Computed values

At the r²SCAN+rVV10 level, 2D NbOCl₂ (monolayer, NbOI₂ prototype) (strain of +4% along the halogen-bridged axis, metal-oxygen chain lattice constant held, relaxed from polar initial positions) (remark: this method missed its lab check) shows a polar displacement of the metals along the metal-oxygen chain axis of 0.114 angstrom.